{"formula": "Ga4ZnSe5", "sg": "No. 164", "case": "gap: HSE06, wavelength: 589, thickness: 500", "xc": "an independent-particle absorption spectrum with spin-orbit coupling (r2SCAN, with HSE06's shift)", "calculated blueshift of the optical absorption onset from the electronic band gap, spin–orbit effects included [eV]": 0.14, "SOC-included refractive index at a wavelength of 589 nm": 2.82, "SOC-included refractive-index anisotropy Δn at 589 nm": 0.007}
{"formula": "Sn2Zn4SeS3Cl8", "sg": "No. 13", "case": "gap: HSE06, wavelength: 589, thickness: 500", "xc": "an independent-particle absorption spectrum with spin-orbit coupling (r2SCAN, with HSE06's shift)", "calculated blueshift of the optical absorption onset from the electronic band gap, spin–orbit effects included [eV]": 0.48, "SOC-included refractive index at a wavelength of 589 nm": 2.09, "SOC-included refractive-index anisotropy Δn at 589 nm": 0.021}